First-principles data

Task: estimate the r2SCAN result for Y4O4Se3 (space group Amm2, No. 38).
Answer: highest polar longitudinal frequency 553 cm-1

Task: estimate the r²SCAN and HSE06 result for Mg2GaCr3S8 (magnesium gallium chromium sulfide) (space group R-3m, No. 166).
Answer: highest polar longitudinal frequency 417 cm-1

Task: estimate the r2SCAN result for YInAs2O8 (space group I-4m2, No. 119).
Answer: highest polar longitudinal frequency 940 cm-1

Task: estimate the r²SCAN and r²SCAN+rVV10 result for Zn3In2S6 (zinc indium sulfide) (space group P3m1, No. 156).
Answer: highest polar longitudinal frequency 404 cm-1

Q: What does PBEsol+U give for Sr2BiNiO6 (strontium bismuth nickel oxide) (space group I4/m, No. 87)?
A: The highest polar longitudinal frequency is 617 cm-1.

Task: estimate the r2SCAN result for Na2O (space group Fm-3m).
Answer: highest polar longitudinal frequency 449 cm-1

Q: What does r2SCAN give for Sm2O2S (space group P-3m1, No. 164)?
A: The highest polar longitudinal frequency is 544 cm-1.

Q: What does r2SCAN give for Sc2BiSbO8 (space group Cmmm, No. 65)?
A: The highest polar longitudinal frequency is 768 cm-1.

Task: estimate the r²SCAN and r²SCAN+rVV10 result for Sr2Ca2Bi2S (strontium calcium bismuth sulfide) (space group I4/mmm, No. 139).
Answer: highest polar longitudinal frequency 415 cm-1

Q: What does r2SCAN give for Sb2O5 (space group C2/c, No. 15)?
A: The highest polar longitudinal frequency is 907 cm-1.

Q: What does r2SCAN give for normal spinel Mg2TiO4 (space group Fd-3m)?
A: The highest polar longitudinal frequency is 833 cm-1.

Task: estimate the r²SCAN and r²SCAN+rVV10 result for MoTeSe (space group R3m, No. 160).
Answer: highest polar longitudinal frequency 324 cm-1

Q: What does r2SCAN give for BaOHBr (space group Pnma, No. 62)?
A: The highest polar longitudinal frequency is 3789 cm-1.

Q: What does r²SCAN and r²SCAN+rVV10 give for γ-SeO2 (space group Pmc21)?
A: The highest polar longitudinal frequency is 958 cm-1.

Q: What does r2SCAN give for Aurivillius-phase Ta2Bi2SrO9 (space group Cmc21, No. 36)?
A: The highest polar longitudinal frequency is 922 cm-1.

Task: estimate the r²SCAN+U and HSE06 result for FeB4O7 (space group P21/m, No. 11).
Answer: highest polar longitudinal frequency 1355 cm-1

Experimentally, CdS (P63mc) has a zone-centre LO phonon of 38.2 meV.
Q: What does r²SCAN and r²SCAN+rVV10 give for CdS (space group R3m)?
A: The highest polar longitudinal frequency is 301 cm-1.

Task: estimate the r²SCAN+rVV10 and HSE06 result for CuTa2F12 (space group P-1).
Answer: highest polar longitudinal frequency 746 cm-1

Task: estimate the r²SCAN+U and HSE06 result for K2VO(P2O7) (space group P4bm).
Answer: highest polar longitudinal frequency 1271 cm-1

Q: What does r²SCAN and r²SCAN+rVV10 give for ZnCaSrSbAs (space group Cmc21, No. 36)?
A: The highest polar longitudinal frequency is 236 cm-1.

Q: What does r2SCAN give for bixbyite-type Pr2O3?
A: The highest polar longitudinal frequency is 559 cm-1.

Q: What does r2SCAN give for BaP2O6 (space group P21/c)?
A: The highest polar longitudinal frequency is 1311 cm-1.

Task: estimate the r2SCAN result for Cu2BiYO2S2 (space group P4mm, No. 99).
Answer: highest polar longitudinal frequency 556 cm-1

Task: estimate the r²SCAN and HSE06 result for Gd2WO6 (gadolinium tungsten oxide) (space group P212121, No. 19).
Answer: highest polar longitudinal frequency 839 cm-1

Task: estimate the r²SCAN+U and HSE06 result for K3Ni2F7 (space group I4/mmm).
Answer: highest polar longitudinal frequency 516 cm-1

Q: What does r²SCAN and HSE06 give for Ba2GdC2O6F3 (space group Pbcn, No. 60)?
A: The highest polar longitudinal frequency is 1587 cm-1.

Q: What does r²SCAN+U and HSE06 give for Mg6CoMnO8 (magnesium cobalt manganese oxide) (space group P4/mmm, No. 123)?
A: The highest polar longitudinal frequency is 678 cm-1.

Q: What does r²SCAN+U and HSE06 give for KMnGa2(PO4)3·2H2O (space group C2/c, No. 15)?
A: The highest polar longitudinal frequency is 3546 cm-1.

Q: What does r²SCAN and HSE06 give for Zn2InCr3S8 (zinc indium chromium sulfide) (space group R-3m, No. 166)?
A: The highest polar longitudinal frequency is 387 cm-1.

Task: estimate the r²SCAN+U and HSE06 result for Ga2Cr4O9 (gallium chromium oxide) (space group P-3c1, No. 165).
Answer: highest polar longitudinal frequency 738 cm-1

Q: What does r2SCAN give for ScLiP2O7 (space group P21, No. 4)?
A: The highest polar longitudinal frequency is 1258 cm-1.

Task: estimate the r2SCAN result for ZnMo2O7 (zinc molybdenum oxide) (space group P21, No. 4).
Answer: highest polar longitudinal frequency 1011 cm-1